InBP$_2$ (R3m, No. 160), (10$\bar{1}$0) in-plane biaxial strain of +3%
functional: LDA
density of states within about 0.2 eV of the Fermi level: 0.105 states/eV per atom

vanadium titanium silicide (VTi$_3$Si$_4$) (Pmmm, No. 47), biaxially strained by +1% in the (001) plane, cell otherwise fixed
functional: PBEsol
density of states within about 0.2 eV of the Fermi level: 0.645 states/eV per atom
energy relative to the unstrained cell: 2.749 meV/atom
mean in-plane stress, positive in tension: 2.981 GPa

zirconium titanium vanadium nitride (Zr$_2$Ti$_2$VN$_5$) (R$\bar{3}$m, No. 166), (0001) in-plane biaxial strain of +0.8%
functional: LDA
density of states within about 0.2 eV of the Fermi level: 0.487 states/eV per atom

barium iron tin oxide (BaFe$_2$SnO$_6$) (R32, No. 155)
functional: PBEsol
density of states within about 0.2 eV of the Fermi level: 0.434 states/eV per atom
spin polarisation near the Fermi level: -47.38 %
largest spin moment on one atom: 2.716 μB

BiFe2O6Ti (R3, No. 146)
functional: LDA
density of states within about 0.2 eV of the Fermi level: 0.851 states/eV per atom
spin polarisation near the Fermi level: 14.52 %
largest spin moment on one atom: 3.786 μB

NaCl-type indium monophosphide, fixed InAs cell
functional: PBE+SOC
density of states within about 0.2 eV of the Fermi level: 0.614 states/eV per atom
mean Fermi velocity: 6.665 10⁵ m/s

lanthanum cobalt copper antimonide (La$_2$CoCuSb$_4$) (P$\bar{4}$m2, No. 115), biaxially strained by +1.5% in the (001) plane, cell otherwise fixed
functional: PBEsol
density of states within about 0.2 eV of the Fermi level: 0.705 states/eV per atom
spin polarisation near the Fermi level: -29.29 %
energy relative to the unstrained cell: 6.010 meV/atom
mean in-plane stress, positive in tension: 2.632 GPa

Hf$_2$V$_2$Si$_3$Ge (Pm, No. 6), biaxially strained by +2.4% in the (001) plane, cell otherwise fixed
functional: SCAN
density of states within about 0.2 eV of the Fermi level: 0.546 states/eV per atom

NbWMo (P3m1), at 2 GPa
functional: PW91
density of states within about 0.2 eV of the Fermi level: 0.499 states/eV per atom
mean Fermi velocity: 7.778 10⁵ m/s

tantalum tungsten carbide (TaWC$_2$) (R$\bar{3}$m, No. 166), uniaxially strained by +2.4% along [0001]
functional: PBEsol
density of states within about 0.2 eV of the Fermi level: 0.382 states/eV per atom
mean Fermi velocity: 7.548 10⁵ m/s

ZrNb2TiSi4 (Pmm2)
functional: PBEsol
density of states within about 0.2 eV of the Fermi level: 0.567 states/eV per atom

manganese copper cobalt germanide (Mn$_2$CuCoGe$_2$) (P$\bar{6}$m2, No. 187)
functional: PBE
density of states within about 0.2 eV of the Fermi level: 0.719 states/eV per atom
spin polarisation near the Fermi level: -15.81 %
largest spin moment on one atom: 2.879 μB

RuB4 (Pnnm), +2.4% uniaxial strain along [100]
functional: PBEsol
density of states within about 0.2 eV of the Fermi level: 0.284 states/eV per atom

hexagonal molybdenum monophosphide, (0001) in-plane biaxial strain of -2.4%
functional: WC
density of states within about 0.2 eV of the Fermi level: 0.349 states/eV per atom
mean Fermi velocity: 6.843 10⁵ m/s
energy relative to the unstrained cell: 20.12 meV/atom
mean in-plane stress, positive in tension: -9.823 GPa

In$_2$NP (P3m1, No. 156), uniaxially strained by +0.8% along [1$\bar{1}$00]
functional: PBEsol
density of states within about 0.2 eV of the Fermi level: 0.125 states/eV per atom
energy relative to the unstrained cell: 0.300 meV/atom
uniaxial stress, positive in tension: 0.639 GPa

intermetallic LiLa$_2$ZnTl$_2$ (P$\bar{6}$m2, No. 187)
functional: WC
density of states within about 0.2 eV of the Fermi level: 1.129 states/eV per atom

copper magnesium cadmium arsenide (Cu$_3$Mg$_2$CdAs$_4$) (P$\bar{4}$2m, No. 111), fixed Cu$_3$Mg$_2$CdP$_4$ cell
functional: LDA+SOC
density of states within about 0.2 eV of the Fermi level: 0.409 states/eV per atom

zirconium molybdenum silicide (Zr$_3$Mo$_3$Si$_2$) (R32, No. 155), (0001) in-plane biaxial strain of -2%
functional: PBEsol
density of states within about 0.2 eV of the Fermi level: 1.110 states/eV per atom
energy relative to the unstrained cell: 12.35 meV/atom
mean in-plane stress, positive in tension: -5.879 GPa

Hf2ZrWC4 (C2/m), -0.5% biaxial strain in the (100) plane
functional: PBE
density of states within about 0.2 eV of the Fermi level: 0.293 states/eV per atom
energy relative to the unstrained cell: 1.007 meV/atom
mean in-plane stress, positive in tension: -2.828 GPa

intermetallic TiWAl (Fmm2, No. 42), uniaxially strained by -2.4% along [010], zero transverse strain
functional: PW91
density of states within about 0.2 eV of the Fermi level: 0.856 states/eV per atom
energy relative to the unstrained cell: 8.461 meV/atom
uniaxial stress, positive in tension: -6.955 GPa

thorium palladium germanide (ThPd$_2$Ge$_2$) (I4/mmm, No. 139)
functional: PBEsol
density of states within about 0.2 eV of the Fermi level: 0.448 states/eV per atom

PbCdSeTe (Amm2, No. 38), under 8 GPa pressure
functional: PBEsol
density of states within about 0.2 eV of the Fermi level: 0.136 states/eV per atom

titanium molybdenum selenide (TiMoSe$_4$) (P$\bar{6}$m2, No. 187), uniaxially strained by +0.75% along [0001]
functional: PBE+D3(BJ)
density of states within about 0.2 eV of the Fermi level: 0.224 states/eV per atom
energy relative to the unstrained cell: 0.163 meV/atom
uniaxial stress, positive in tension: 0.377 GPa

titanium niobium nitride (Ti$_2$NbN$_3$) (Immm, No. 71)
functional: PBEsol
density of states within about 0.2 eV of the Fermi level: 0.422 states/eV per atom

manganese monoarsenide (MnAs) (Pnma, No. 62)
functional: LDA
density of states within about 0.2 eV of the Fermi level: 0.574 states/eV per atom
spin polarisation near the Fermi level: -49.71 %
largest spin moment on one atom: 1.591 μB
lab value: MnAs (NiAs type, P63/mmc): ordered moment 3.5 μB (powder, for Mn, 130 K, magnetic form factor extrapolated to zero scattering vector, neutron diffraction)

CdAg (Pm-3m)
functional: optB88-vdW
density of states within about 0.2 eV of the Fermi level: 0.258 states/eV per atom

hafnium zirconium titanium nitride (HfZrTi$_2$N$_4$) (Cm, No. 8), uniaxially strained by +3% along [010], zero transverse strain
functional: r2SCAN
density of states within about 0.2 eV of the Fermi level: 0.407 states/eV per atom

intermetallic Ti$_2$Mo$_3$Ni (P3m1, No. 156), under 2.5 GPa pressure
functional: revPBE
density of states within about 0.2 eV of the Fermi level: 1.143 states/eV per atom

scandium tin nitride (ScSn$_3$N$_4$) (Pm$\bar{3}$m, No. 221)
functional: r2SCAN
density of states within about 0.2 eV of the Fermi level: 0.347 states/eV per atom

PTaC2 (P3m1)
functional: r2SCAN
density of states within about 0.2 eV of the Fermi level: 0.239 states/eV per atom

Co$_2$PI (R$\bar{3}$m, No. 166)
functional: PBEsol
density of states within about 0.2 eV of the Fermi level: 0.724 states/eV per atom
mean Fermi velocity: 2.601 10⁵ m/s

indium(II) telluride (InTe) (Fm$\bar{3}$m, No. 225), under 1 GPa pressure
functional: PBEsol
density of states within about 0.2 eV of the Fermi level: 0.485 states/eV per atom